We ran r2SCAN+rVV10 on a C atom (bonded to 3 F and C) of intact adsorbed CF3COOH on bare W(110) (coverage 0.88 per nm²) and found that its C-F bond length (min) is 1.34 Å, its largest bond length d(C–F) is 1.36 Å, its bond length d(C-C) is 1.52 Å and its height above the topmost non-hydrogen atom of the adsorbate-free surface is 3.3 Å.
We ran r2SCAN+rVV10 on a C atom (in C5HF6O2; bonded to 3 F and C; one of 2 alike) of reacted hexafluoroacetylacetone (enol) (split into C5HF6O2 (on Ta) and H (on Ta)) on bare θ-TaN(0001), ending in Ta (θ = 1.12 nm⁻²) (remark: the surface is metastable, as it has a lower form; other products may be lower) and found that its C-F bond length (min) is 1.34 Å, its largest bond length d(C–F) is 1.35 Å, its bond length d(C-C) is 1.49 Å and its height above the topmost non-hydrogen atom of the adsorbate-free surface is 3.3 Å.